First-principles data

ωB97X-D3(BJ) gives gaseous SnCl(NH2) (name: amidochlorotin) a zero-point energy of 0.712 eV, a harmonic wavenumber of the lowest-frequency vibration of 170 1/cm and a highest normal-mode frequency (harmonic) of 3700 1/cm.
ωB97X-D3(BJ) predicts that gaseous SiCl3(OiPr)⁺ (doublet, cation of: trichloro(isopropoxy)silane) has a zero-point energy of 2.783 eV.
ωB97X-D3(BJ) gives gaseous MoCl5(SMe)⁻ (doublet, anion of: pentachloro(methanethiolato)molybdenum) a zero-point energy of 1.249 eV.
ωB97X-D3(BJ) predicts that gaseous Sn(vinyl)4⁻ (doublet, anion of: tetravinyltin) (remark: the ion is at best metastable) has a zero-point energy of 4.467 eV.
ωB97X-D3(BJ) predicts that gaseous ScH2 (name: scandium dihydride) has a zero-point energy of 0.214 eV.
ωB97X-D3(BJ) predicts that gaseous GaBr3(NCMe)⁺ (doublet, cation of: (acetonitrile)tribromogallium) has a zero-point energy of 1.367 eV.
ωB97X-D3(BJ) predicts that gaseous SnCl3(NEt2) (name: trichloro(diethylamido)tin) has a zero-point energy of 3.914 eV.
ωB97X-D3(BJ) gives gaseous ScCl3(NHMe2)⁻ (doublet, anion of: trichloro(dimethylamine)scandium) a zero-point energy of 2.678 eV.
ωB97X-D3(BJ) predicts that gaseous SnCl(OH) (name: chloro(hydroxo)tin) has a zero-point energy of 0.387 eV.
ωB97X-D3(BJ) gives gaseous B(SiH3)2 (name: bis(silyl)boron) a zero-point energy of 1.404 eV.
ωB97X-D3(BJ) gives gaseous TaCl5(NMe3)⁺ (doublet, in loosely held pieces, cation of: pentachloro(trimethylamine)tantalum) a zero-point energy of 3.458 eV.
ωB97X-D3(BJ) predicts that gaseous Fe(acac)2⁻ (quartet, anion of: bis(acetylacetonato)iron) has a zero-point energy of 6.059 eV.
ωB97X-D3(BJ) gives gaseous Mo(NtBu)2Me (name: bis(tert-butylimido)(methyl)molybdenum) a zero-point energy of 7.889 eV.
ωB97X-D3(BJ) predicts that gaseous SrO⁺ (doublet, cation of: strontium monoxide) has a zero-point energy of 0.034 eV and a vibrational constant ω_e of 549 1/cm.
ωB97X-D3(BJ) predicts that gaseous RuCl⁻ (quintet, anion of: ruthenium monochloride) has a zero-point energy of 0.016 eV and a vibrational constant ω_e of 256 1/cm.
ωB97X-D3(BJ) gives gaseous SnCl4(NCMe) (name: (acetonitrile)tetrachlorotin) a zero-point energy of 1.420 eV.
ωB97X-D3(BJ) gives gaseous InMe(vinyl)⁺ (singlet, cation of: methyl(vinyl)indium) a zero-point energy of 2.131 eV.
ωB97X-D3(BJ) predicts that gaseous HOI (name: hypoiodous acid) has a zero-point energy of 0.347 eV.
ωB97X-D3(BJ) gives gaseous WCl5(OH)⁺ (doublet, cation of: pentachloro(hydroxo)tungsten) a zero-point energy of 0.563 eV, a harmonic wavenumber of the lowest-frequency vibration of 46 1/cm and a highest normal-mode frequency (harmonic) of 3819 1/cm.
ωB97X-D3(BJ) gives gaseous CFBr2⁺ (singlet, cation of: dibromofluoromethyl radical) a zero-point energy of 0.249 eV.
ωB97X-D3(BJ) predicts that gaseous SiH3(hmds)⁺ (doublet, cation of: (bis(trimethylsilyl)amino)silane) has a zero-point energy of 6.974 eV.
ωB97X-D3(BJ) predicts that gaseous SnHI (name: hydridoiodotin) has a zero-point energy of 0.160 eV.
ωB97X-D3(BJ) gives gaseous SeH(SH)⁻ (doublet, anion of: hydrido(sulfanyl)selenium) a zero-point energy of 0.398 eV.
ωB97X-D3(BJ) gives gaseous NH2OH⁻ (doublet, in loosely held pieces, anion of: hydroxylamine) (remark: the ion is at best metastable) a zero-point energy of 0.830 eV, a harmonic wavenumber of the lowest-frequency vibration of 200 1/cm and a highest normal-mode frequency (harmonic) of 3836 1/cm.
ωB97X-D3(BJ) gives gaseous SF6⁻ (doublet, anion of: sulfur hexafluoride) a zero-point energy of 0.373 eV, a harmonic wavenumber of the lowest-frequency vibration of 116 1/cm and a highest normal-mode frequency (harmonic) of 743 1/cm.
ωB97X-D3(BJ) predicts that gaseous Co(CO)2(NO)(PH3)⁻ (doublet, anion of: dicarbonyl(nitrosyl)(phosphine)cobalt) has a zero-point energy of 1.346 eV.
ωB97X-D3(BJ) predicts that gaseous Al(tBu)2⁺ (singlet, cation of: bis(tert-butyl)aluminium) has a zero-point energy of 6.603 eV.
ωB97X-D3(BJ) predicts that gaseous LaOCl (name: chlorooxolanthanum) has a zero-point energy of 0.078 eV.
ωB97X-D3(BJ) gives gaseous Co(MeCp)(CO) (name: carbonyl(methylcyclopentadienyl)cobalt) a zero-point energy of 3.272 eV.
ωB97X-D3(BJ) gives gaseous Rh(dmae)⁺ (doublet, cation of: (2-dimethylaminoethoxo)rhodium) a zero-point energy of 4.006 eV.
ωB97X-D3(BJ) gives gaseous Ir(hfac)(CO)⁻ (doublet, anion of: carbonyl(hexafluoroacetylacetonato)iridium) a zero-point energy of 2.040 eV.
ωB97X-D3(BJ) predicts that gaseous SiFBr⁻ (doublet, anion of: bromofluorosilylene) has a zero-point energy of 0.074 eV.